Calculated properties

| Crystal | Symmetry | Case | Theory | Remark | Result |
|---|---|---|---|---|---|
| Ag2BeGeO4 | I-4 | holes | r²SCAN+SOC | The undoped crystal's own electrons and holes change the coefficient by 10 μV/K or more up to 10¹⁹ per cm³ at 900 K, and the second set's often at heavier doping and lower temperature too. Those values, of which some even have their sign reversed, hang on the gap, and on giving electrons and holes the same relaxation time. r2SCAN usually makes a gap too narrow. HSE06 gives these bands a gap of 2.16 eV | Seebeck coefficient at 300 K (doping 1e+18 per cm³) 786 μV/K; Seebeck coefficient at 300 K (doping 1e+19 per cm³) 587 μV/K; Seebeck coefficient at 300 K (doping 1e+20 per cm³) 389 μV/K; Seebeck coefficient at 300 K (doping 1e+21 per cm³) 194 μV/K |
| BiLa₃Te₃ | #148 | n-type carriers | r²SCAN+SOC | The undoped crystal's own electrons and holes change the coefficient by 10 μV/K or more up to 10¹⁹ per cm³ at 600 K and up to 10²⁰ at 900 K, and the second set's often at heavier doping and lower temperature too. Those values hang on the gap, and on giving electrons and holes the same relaxation time. r2SCAN usually makes a gap too narrow. HSE06 gives these bands a gap of 0.49 eV | Seebeck coefficient at 300 K (doping 1e+18 per cm³) -456 μV/K; Seebeck coefficient at 300 K (doping 1e+19 per cm³) -264 μV/K; Seebeck coefficient at 300 K (doping 1e+20 per cm³) -106 μV/K; Seebeck coefficient at 300 K (doping 1e+21 per cm³) -35 μV/K |
| chalcopyrite copper aluminum telluride | - | hole transport | HSE06+SOC | - | Seebeck coefficient at 900 K (doping 1e+18 per cm³) 623 μV/K; Seebeck coefficient at 900 K (doping 1e+19 per cm³) 426 μV/K; Seebeck coefficient at 900 K (doping 1e+20 per cm³) 238 μV/K; Seebeck coefficient at 900 K (doping 1e+21 per cm³) 98 μV/K |
| V₃BaO₈ | #2 | absolute temperature 600 K | r²SCAN+U | - | frequency below which heat is carried (50%) 52 cm-1; frequency below which heat is carried (90%) 390 cm-1 |